DFT-PBEsol run on Zr2Hf3S9Te, Bi_{S} center (site 3 of 9) in a sheet, 1 in 18 finished: lattice parameter a = 3.597 Å, unit-cell parameter b = 15.90 Å, height difference Δz between the highest and lowest atoms = 3.591 Å, mean dopant-site bond length (CN = 3) = 3.021 Å, change in the in-plane area per atom = -0.170 %
HSE12s run on orthorhombic Hg2MgSSe2 (space group Cmc2_1, orthorhombic), (010)-oriented surface, 7.3 Å film finished: VBM depth below vacuum = 6.31 eV
DFT (r2SCAN) run on Co2Zr2Sc3, (001)-oriented film, about 15 Å thick (on the ordered crystal's own axes) finished: WF = 2.69 eV
DFT-PBEsol run on tetragonal Zn3Se2Te (space group I-4m2, tetragonal), P_{Se} center, 1 in 10 finished: calculated width of the largest electronic gap close to EF = 1.045 eV, calculated occupied-unoccupied gap = 0.000 eV
TM run on Sc3Zr (space group P-6m2) finished: calculated energy gap = 0.00 eV
DFT-PBEsol run on monoclinic Ni2Zr3Si4 (space group C2/m, monoclinic), (110)-oriented surface, 10.8 Å film finished: γ_surf = 2.08 J/m²
hybrid DFT (HSE06) run on orthorhombic Ga5Ge (space group Cmmm, orthorhombic), (010)-oriented surface, 11.9 Å film finished: WF = 4.34 eV
SOGGA run on tetragonal Ga7AuLa2 (space group P-4m2, tetragonal) finished: mean density of states in a window of roughly ±0.4 eV centred on EF = 0.312 states/eV per atom
AM05 run on tetragonal Au3MnTi4 (space group P4/mmm, tetragonal) (remark: doubtful) finished: formation energy from the elements = -0.40 eV per atom
DFT (r2SCAN) run on MnFe2PdNi2, (110) film, about 7 Å thick, with Pt for the outermost Mn finished: magnetic moment per atom = 1.71 μ_B/atom
PET-MAD-S 1.6 (machine-learned potential) run on monoclinic Sn3IrCa3 (space group C2/m, monoclinic) finished: average volume per atom = 26.8 Å³ per atom
r²SCAN+D3(BJ) run on hexagonal GaInS2 (space group P6_3mc, hexagonal), V_{Ga}^{×} center, 32-atom cell (remark: doubtful: the moment doesn't fit the electron count, so bands are partly filled on this k-mesh) finished: total spin magnetic moment of the cell = 0.774 Bohr magnetons, largest single-site spin moment (m_max) = 0.073 Bohr magnetons
DFT-PBEsol run on Fe5Rh (space group C2/m), (100) surface, 12.9 Å film finished: mean density of states in a window of roughly ±0.2 eV centred on EF = 1.017 states/eV per atom, degree of spin polarisation around EF = -17.10 %, largest single-site spin moment (m_max) = 2.960 Bohr magnetons
r²SCAN+D4 run on Mg4Zn4S7Se (space group Pm), neutral Zn vacancy (site 4 of 4), 32-atom cell, from the pure elements finished: E_form = 4.50 eV
HISS run on cubic CoMoVTi (space group F-43m, cubic), (110)-oriented surface, 8.4 Å film finished: calculated energy gap = 0.00 eV
AM05 run on rhombohedral TaLi7O6 (space group R3, rhombohedral), Mn_{Li} center (site 1 of 3), 1 in 14 (remark: doubtful) finished: calculated width of the largest electronic gap close to EF = 1.325 eV